First-principles data

## ordered Hf₀.₅Ti₀.₅NiSi (space group R3m), neutral Si vacancy (4-fold site), simulation box of 24 atoms
HSE06 results
calculated ε(lowest unoccupied) − ε(highest occupied): 0.121 eV